Simulation summary

Q: What does PBEsol, harmonic give for Ba(OH)2·H2O (space group Pm)?
A: The lowest non-acoustic phonon frequency at Γ using the PBEsol functional (negative values denote imaginary modes) is 88 1/cm, the highest Γ-point phonon frequency without LO-TO splitting (PBEsol) is 3678 1/cm, the PBEsol-calculated frequency of the lowest-lying cell-doubling phonon (negative for an unstable mode) is -104 1/cm, the largest imaginary phonon frequency from PBEsol (shown as negative, 0 if none) is -104 1/cm and the PBEsol highest phonon frequency ω_max is 3683 1/cm.

Q: What does PBEsol, harmonic give for La2U2O9 (space group P-3m1)?
A: The lowest non-acoustic phonon frequency at Γ using the PBEsol functional (negative values denote imaginary modes) is 56 1/cm, the highest Γ-point phonon frequency without LO-TO splitting (PBEsol) is 737 1/cm, the PBEsol-calculated frequency of the lowest-lying cell-doubling phonon (negative for an unstable mode) is 31 1/cm, the largest imaginary phonon frequency from PBEsol (shown as negative, 0 if none) is 0 1/cm, the PBEsol highest phonon frequency ω_max is 789 1/cm and the PBEsol mean phonon frequency ⟨ω⟩ is 307 1/cm.

Task: estimate the PBEsol, harmonic result for ScSn2TaO6 (space group R3m).
Answer: lowest non-acoustic phonon frequency at Γ using the PBEsol functional (negative values denote imaginary modes) 56 1/cm, highest Γ-point phonon frequency without LO-TO splitting (PBEsol) 804 1/cm, PBEsol-calculated frequency of the lowest-lying cell-doubling phonon (negative for an unstable mode) 23 1/cm, largest imaginary phonon frequency from PBEsol (shown as negative, 0 if none) 0 1/cm, PBEsol highest phonon frequency ω_max 804 1/cm and PBEsol mean phonon frequency ⟨ω⟩ 296 1/cm

Task: estimate the PBEsol, harmonic result for Tl2HgZnF6 (space group R-3).
Answer: lowest non-acoustic phonon frequency at Γ using the PBEsol functional (negative values denote imaginary modes) 35 1/cm, highest Γ-point phonon frequency without LO-TO splitting (PBEsol) 454 1/cm, PBEsol-calculated frequency of the lowest-lying cell-doubling phonon (negative for an unstable mode) 17 1/cm, largest imaginary phonon frequency from PBEsol (shown as negative, 0 if none) 0 1/cm, PBEsol highest phonon frequency ω_max 454 1/cm and PBEsol mean phonon frequency ⟨ω⟩ 151 1/cm

Q: What does PBEsol, harmonic give for CsMgBr3 (cesium magnesium tribromide) (space group Pm-3m)?
A: The lowest non-acoustic phonon frequency at Γ using the PBEsol functional (negative values denote imaginary modes) is 56 1/cm, the highest Γ-point phonon frequency without LO-TO splitting (PBEsol) is 189 1/cm, the PBEsol-calculated frequency of the lowest-lying cell-doubling phonon (negative for an unstable mode) is 25 1/cm, the largest imaginary phonon frequency from PBEsol (shown as negative, 0 if none) is 0 1/cm, the PBEsol highest phonon frequency ω_max is 252 1/cm and the PBEsol mean phonon frequency ⟨ω⟩ is 100 1/cm.

Q: What does PBEsol, harmonic give for ZrTiAl (space group P63/mmc)?
A: The lowest non-acoustic phonon frequency at Γ using the PBEsol functional (negative values denote imaginary modes) is 127 1/cm, the highest Γ-point phonon frequency without LO-TO splitting (PBEsol) is 332 1/cm, the PBEsol-calculated frequency of the lowest-lying cell-doubling phonon (negative for an unstable mode) is 70 1/cm, the largest imaginary phonon frequency from PBEsol (shown as negative, 0 if none) is 0 1/cm, the PBEsol highest phonon frequency ω_max is 340 1/cm and the PBEsol mean phonon frequency ⟨ω⟩ is 204 1/cm.

Task: estimate the PBEsol, harmonic result for LiCd2AlS4 (space group I-42m).
Answer: lowest non-acoustic phonon frequency at Γ using the PBEsol functional (negative values denote imaginary modes) 65 1/cm, highest Γ-point phonon frequency without LO-TO splitting (PBEsol) 430 1/cm, PBEsol-calculated frequency of the lowest-lying cell-doubling phonon (negative for an unstable mode) 44 1/cm, largest imaginary phonon frequency from PBEsol (shown as negative, 0 if none) 0 1/cm, PBEsol highest phonon frequency ω_max 461 1/cm and PBEsol mean phonon frequency ⟨ω⟩ 227 1/cm

Q: What does PBEsol, harmonic give for NaHSO4 (sodium hydrogen sulfate) (space group P1)?
A: The lowest non-acoustic phonon frequency at Γ using the PBEsol functional (negative values denote imaginary modes) is 75 1/cm, the highest Γ-point phonon frequency without LO-TO splitting (PBEsol) is 2545 1/cm, the PBEsol-calculated frequency of the lowest-lying cell-doubling phonon (negative for an unstable mode) is -28 1/cm, the largest imaginary phonon frequency from PBEsol (shown as negative, 0 if none) is -28 1/cm and the PBEsol highest phonon frequency ω_max is 2719 1/cm.

Q: What does PBEsol, harmonic give for LiBaPO4 (lithium barium phosphate) (space group P31c)?
A: The lowest non-acoustic phonon frequency at Γ using the PBEsol functional (negative values denote imaginary modes) is 41 1/cm, the highest Γ-point phonon frequency without LO-TO splitting (PBEsol) is 1065 1/cm, the PBEsol-calculated frequency of the lowest-lying cell-doubling phonon (negative for an unstable mode) is 51 1/cm, the largest imaginary phonon frequency from PBEsol (shown as negative, 0 if none) is 0 1/cm, the PBEsol highest phonon frequency ω_max is 1087 1/cm and the PBEsol mean phonon frequency ⟨ω⟩ is 430 1/cm.

Q: What does PBEsol, harmonic give for BaLuRu4Ge4 (space group P4/mmm) (element: Lu)?
A: The lowest non-acoustic phonon frequency at Γ using the PBEsol functional (negative values denote imaginary modes) is 61 1/cm, the highest Γ-point phonon frequency without LO-TO splitting (PBEsol) is 298 1/cm, the PBEsol-calculated frequency of the lowest-lying cell-doubling phonon (negative for an unstable mode) is 35 1/cm, the largest imaginary phonon frequency from PBEsol (shown as negative, 0 if none) is 0 1/cm, the PBEsol highest phonon frequency ω_max is 298 1/cm and the PBEsol mean phonon frequency ⟨ω⟩ is 169 1/cm.

Task: estimate the PBEsol, harmonic result for LiCoBO3 (space group P-1).
Answer: lowest non-acoustic phonon frequency at Γ using the PBEsol functional (negative values denote imaginary modes) 94 1/cm, highest Γ-point phonon frequency without LO-TO splitting (PBEsol) 1251 1/cm, PBEsol-calculated frequency of the lowest-lying cell-doubling phonon (negative for an unstable mode) 59 1/cm, largest imaginary phonon frequency from PBEsol (shown as negative, 0 if none) 0 1/cm, PBEsol highest phonon frequency ω_max 1362 1/cm and PBEsol mean phonon frequency ⟨ω⟩ 486 1/cm

Task: estimate the PBEsol, harmonic result for Li3Si (space group P63/mmc).
Answer: lowest non-acoustic phonon frequency at Γ using the PBEsol functional (negative values denote imaginary modes) 84 1/cm, highest Γ-point phonon frequency without LO-TO splitting (PBEsol) 439 1/cm, PBEsol-calculated frequency of the lowest-lying cell-doubling phonon (negative for an unstable mode) -112 1/cm, largest imaginary phonon frequency from PBEsol (shown as negative, 0 if none) -112 1/cm and PBEsol highest phonon frequency ω_max 456 1/cm

Task: estimate the PBEsol, harmonic result for CsLi3Hg2S4 (space group I-4m2).
Answer: lowest non-acoustic phonon frequency at Γ using the PBEsol functional (negative values denote imaginary modes) 27 1/cm, highest Γ-point phonon frequency without LO-TO splitting (PBEsol) 394 1/cm, PBEsol-calculated frequency of the lowest-lying cell-doubling phonon (negative for an unstable mode) 18 1/cm, PBEsol highest phonon frequency ω_max 401 1/cm, PBEsol mean phonon frequency ⟨ω⟩ 186 1/cm and upper bound over lower bound of the lowest phononic bandgap from DFT-PBEsol (taken as 1 without a gap) 1

Task: estimate the PBEsol, harmonic result for BaAu2Se2 (space group Fmmm).
Answer: lowest non-acoustic phonon frequency at Γ using the PBEsol functional (negative values denote imaginary modes) 40 1/cm, highest Γ-point phonon frequency without LO-TO splitting (PBEsol) 221 1/cm, PBEsol-calculated frequency of the lowest-lying cell-doubling phonon (negative for an unstable mode) 21 1/cm, largest imaginary phonon frequency from PBEsol (shown as negative, 0 if none) 0 1/cm, PBEsol highest phonon frequency ω_max 242 1/cm and PBEsol mean phonon frequency ⟨ω⟩ 96 1/cm

Task: estimate the PBEsol, harmonic result for Ti6Sb2N (space group P-3m1).
Answer: lowest non-acoustic phonon frequency at Γ using the PBEsol functional (negative values denote imaginary modes) 88 1/cm, highest Γ-point phonon frequency without LO-TO splitting (PBEsol) 600 1/cm, PBEsol-calculated frequency of the lowest-lying cell-doubling phonon (negative for an unstable mode) 70 1/cm, largest imaginary phonon frequency from PBEsol (shown as negative, 0 if none) 0 1/cm, PBEsol highest phonon frequency ω_max 603 1/cm and PBEsol mean phonon frequency ⟨ω⟩ 228 1/cm